Computed values

[PET-MAD-S 1.6 (machine-learned potential)] TaNbW2S8, freestanding sheet: mixing energy relative to isostructural NbWS4 and TaWS4 sheets = -0.424 meV/atom